Crystal; Symmetry; Functional; E_f [eV/atom]
CsPd2H; Fd-3m; optB88-vdW; -0.31